Simulation summary

PBEsol gives Cd3MgS3Se (R3m) (remark: without LO-TO splitting) a highest Γ-point phonon frequency of 327 1/cm. HSE06 gives zinc-blende MgTe (+1% uniaxial strain along [001]) a calculated Eg^dir of 3.227 eV. When unstrained MgTe (zincblende, F-43m) is measured, the band gap is 3.4 eV (direct, low temperature). RS-DDH predicts that ScAlN2 (I41/amd) (at 8 GPa) has a calculated band gap Eg of 1.89 eV. CHGNet 0.3.0 (machine-learned potential) predicts that Al1 As2 B1 (R3m) (at 5 GPa) has a V/N of 17.1 Å³ per atom. MS0 gives Cs5 K3 S2 Se2 (Cm) (-1.2% uniaxial strain along [100]) a calculated band gap Eg of 2.49 eV. r2SCAN predicts that Au2 Cu1 Si1 Te4 (I-4) has a formation enthalpy of -0.07 eV/atom. PET-OMat-S (machine-learned potential) gives Ba1 O3 Pd1 (P63mc) (-1.2% uniaxial strain along [11-20]) a ΔE vs. the undeformed cell of 0.658 meV/atom and a uniaxial normal stress (compression negative) of -1.140 GPa. GW (G₀W₀@HSE06) predicts that Al1 Ga1 In2 P4 (Cm) (-2.4% biaxial strain in the (100) plane) has a calculated Eg^dir of 2.155 eV. r2SCAN gives Ca4 Se1 Sr2 Te5 (C2/m) a mean high-frequency relative permittivity of 5.605 and a directionally averaged long-wavelength refractive index of 2.368. HSE06 predicts that Ca1 N4 Sr1 (C2) (remark: without LO-TO splitting) has a highest Γ-point phonon frequency of 1664 1/cm. HSE06 predicts that Hf2N2S (P-3m1) has a calculated band gap Eg of 1.46 eV. PBEsol predicts that Cd1 Mg4 O5 (C2/m) has a CBM effective mass of 0.30 m_0. LDA predicts that spinel TiS2 has a lowest optical phonon frequency at Γ (imaginary shown as negative) of 103.1 1/cm. SevenNet-0 (machine-learned potential) predicts that Au1 F6 Ta1 (P42/mcm) has a V/N of 15.4 Å³ per atom. PET-OMAD-S (machine-learned potential) predicts that K2MgCdSb2 (P-4m2) has a G_VRH of 14.01 GPa, a Hill-averaged Young's modulus of 34.99 GPa, an elastic constant C11 of 52.32 GPa, an elastic constant C12 of 9.60 GPa, an elastic constant C13 of 13.12 GPa and an elastic constant C33 of 35.16 GPa. WC predicts that Au3 Pd1 (Fmmm) has a calculated band gap Eg of 0.00 eV.